Computed values

## tetragonal PtBaGe3 in I4mm
r2SCAN meta-GGA results
reflectance (λ = 450 nm): 52 %
reflectance (λ = 550 nm): 49 %
reflectance (λ = 633 nm): 50 %
reflectance (λ = 650 nm): 50 %

## rhombohedral NiZnTe in R3m
r2SCAN+rVV10 results
reflectance (λ = 450 nm): 31 %
reflectance (λ = 550 nm): 45 %
reflectance (λ = 633 nm): 50 %
reflectance (λ = 650 nm): 51 %

## tetragonal RhNi3Sr2Sb4 in P-4m2
r2SCAN meta-GGA results
reflectance (λ = 450 nm): 35 %
reflectance (λ = 550 nm): 42 %
reflectance (λ = 633 nm): 50 %
reflectance (λ = 650 nm): 51 %

## orthorhombic AgY2Te in Cmcm
r2SCAN+rVV10 results
reflectance (λ = 450 nm): 26 %
reflectance (λ = 550 nm): 30 %
reflectance (λ = 633 nm): 48 %
reflectance (λ = 650 nm): 50 %

## hexagonal In9Co2Ba in P6/mmm
r2SCAN meta-GGA results
reflectance (λ = 450 nm): 63 %
reflectance (λ = 550 nm): 59 %
reflectance (λ = 633 nm): 61 %
reflectance (λ = 650 nm): 62 %

## TlPbIrO4 in Imma
r2SCAN meta-GGA results
reflectance (λ = 450 nm): 20 %
reflectance (λ = 550 nm): 18 %
reflectance (λ = 633 nm): 15 %
reflectance (λ = 650 nm): 14 %

## NiPd3Zn4 in I4/mmm
r2SCAN meta-GGA results
reflectance (λ = 450 nm): 50 %
reflectance (λ = 550 nm): 58 %
reflectance (λ = 633 nm): 61 %
reflectance (λ = 650 nm): 61 %

## orthorhombic PdZr3N in Cmcm
r2SCAN meta-GGA results
reflectance (λ = 450 nm): 45 %
reflectance (λ = 550 nm): 57 %
reflectance (λ = 633 nm): 55 %
reflectance (λ = 650 nm): 55 %

## orthorhombic Sc4AsTe3 in Cmmm
r2SCAN meta-GGA results
reflectance (λ = 450 nm): 26 %
reflectance (λ = 550 nm): 28 %
reflectance (λ = 633 nm): 27 %
reflectance (λ = 650 nm): 27 %

## SrCaInAl in F-43m
r2SCAN meta-GGA results
reflectance (λ = 450 nm): 62 %
reflectance (λ = 550 nm): 55 %
reflectance (λ = 633 nm): 63 %
reflectance (λ = 650 nm): 63 %

## triclinic AlNb2Ta8 in P-1
r2SCAN meta-GGA results
reflectance (λ = 450 nm): 48 %
reflectance (λ = 550 nm): 54 %
reflectance (λ = 633 nm): 61 %
reflectance (λ = 650 nm): 62 %

## orthorhombic NiNbSi in Pnma
r2SCAN meta-GGA results
reflectance (λ = 450 nm): 49 %
reflectance (λ = 550 nm): 51 %
reflectance (λ = 633 nm): 51 %
reflectance (λ = 650 nm): 51 %